Simulation summary

Q: What does r²SCAN give for fergusonite LuNbO4 (C2/c)?
A: The G-modulus is 65 GPa and the E-modulus is 172 GPa.

Q: What does GGA-PBE give for HfRu$_2$Si (Fm$\bar{3}$m, cubic)?
A: The G-modulus is 105 GPa and the E-modulus is 273 GPa.

Q: What does r²SCAN+U give for layered LiCrO2 (R-3m)?
A: The G-modulus is 87 GPa and the E-modulus is 216 GPa.

Q: What does r²SCAN give for TiMoCrB6 (R3m) (no spin)?
A: The G-modulus is 252 GPa and the E-modulus is 584 GPa.

Q: What does r²SCAN give for VMo2C2 (R-3m)?
A: The G-modulus is 128 GPa and the E-modulus is 334 GPa.

Task: estimate the r²SCAN result for FeGdNi$_4$Si$_3$ (P4/mmm, tetragonal).
Answer: G-modulus 87 GPa and E-modulus 222 GPa

Q: What does GGA-PBE give for PtScZn (Cmcm, orthorhombic)?
A: The G-modulus is 48.9 GPa and the E-modulus is 129 GPa.

Q: What does r²SCAN give for GdMnSi (P4/nmm)?
A: The G-modulus is 59.3 GPa and the E-modulus is 143 GPa.

Q: What does r²SCAN give for barium magnesium carbonate (R$\bar{3}$c, rhombohedral)?
A: The G-modulus is 29 GPa and the E-modulus is 77 GPa.

Task: estimate the GGA-PBE result for cubic Pt$_3$Zr.
Answer: G-modulus 103.6 GPa and E-modulus 269 GPa

Q: What does r²SCAN give for B$_4$CTi$_2$V (P3m1, trigonal)?
A: The G-modulus is 238 GPa and the E-modulus is 550 GPa.

Q: What does r²SCAN+U give for Cr$_3$Ir$_4$O$_{14}$ (Pnnm, orthorhombic)?
A: The G-modulus is 112 GPa and the E-modulus is 294 GPa.

Task: estimate the r²SCAN result for AlOs$_2$Sc$_3$ (P4/mmm, tetragonal).
Answer: G-modulus 71 GPa and E-modulus 181 GPa

Task: estimate the r²SCAN+rVV10 result for AlRbSi (P6$_3$/mmc, hexagonal).
Answer: G-modulus 25.3 GPa and E-modulus 61.3 GPa

Task: estimate the GGA-PBE result for MoCoB (Pnma).
Answer: G-modulus 180 GPa and E-modulus 452 GPa

Q: What does r²SCAN+rVV10 give for K$_3$O$_{10}$Sc$_3$Zr$_2$ (Cm, monoclinic)?
A: The G-modulus is 39.8 GPa and the E-modulus is 103 GPa.

Task: estimate the r²SCAN result for aluminium selenide (Cc, monoclinic).
Answer: G-modulus 23 GPa and E-modulus 56 GPa

Q: What does r²SCAN give for C$_2$K$_2$Pd (P6$_3$/mmc, hexagonal)?
A: The G-modulus is 14 GPa and the E-modulus is 37 GPa.

Q: What does GGA-PBE give for In$_3$Mg (Pmmn, orthorhombic)?
A: The G-modulus is 4 GPa and the E-modulus is 11 GPa.

Task: estimate the r²SCAN result for BaHgPb (P6$_3$/mmc, hexagonal).
Answer: G-modulus 18 GPa and E-modulus 46 GPa

Task: estimate the r²SCAN+rVV10 result for lead chloride iodide (Pnma, orthorhombic).
Answer: G-modulus 12 GPa and E-modulus 32 GPa

Task: estimate the r²SCAN result for EuRuSi (P4/nmm).
Answer: G-modulus 39 GPa and E-modulus 98 GPa

Q: What does r²SCAN give for Fe$_3$SSe$_5$ (P2/m, monoclinic)?
A: The G-modulus is 104 GPa and the E-modulus is 246 GPa.

Q: What does GGA-PBE give for Rh2O3(II)-type aluminium oxide?
A: The G-modulus is 144 GPa and the E-modulus is 358 GPa.
In experiments on Al2O3 (R-3c), the Young's modulus is 380 GPa (FP fiber). In experiments on Al2O3 (phase not stated), the shear modulus is 160 GPa (298 K).

Q: What does r²SCAN give for Al$_2$B$_2$Rh$_9$Y$_5$ (R$\bar{3}$m, rhombohedral)?
A: The G-modulus is 63 GPa and the E-modulus is 167 GPa.

Q: What does r²SCAN+rVV10 give for EuGe$_2$In$_2$Li$_2$ (R$\bar{3}$m, rhombohedral)?
A: The G-modulus is 29.6 GPa and the E-modulus is 74 GPa.

Task: estimate the r²SCAN result for AuGa$_2$Ni (P$\bar{3}$m1, trigonal).
Answer: G-modulus 24.5 GPa and E-modulus 69 GPa

Q: What does r²SCAN give for ordered Ta$_{1.5}$Nb$_{0.5}$Os$_2$Ga (R$\bar{3}$m, rhombohedral)?
A: The G-modulus is 120 GPa and the E-modulus is 312 GPa.

Q: What does r²SCAN+rVV10 give for CsN$_4$Nb$_3$O$_2$ (Immm, orthorhombic)?
A: The G-modulus is 39 GPa and the E-modulus is 100 GPa.

Task: estimate the r²SCAN result for Li2GeTeO6 (R3).
Answer: G-modulus 39 GPa and E-modulus 103 GPa

Task: estimate the r²SCAN result for BSi$_2$Ti$_3$V$_3$ (P$\bar{6}$2m, hexagonal).
Answer: G-modulus 106 GPa and E-modulus 261 GPa

Q: What does r²SCAN give for BiTeTh$_2$ (Fm$\bar{3}$m, cubic)?
A: The G-modulus is 49 GPa and the E-modulus is 123 GPa.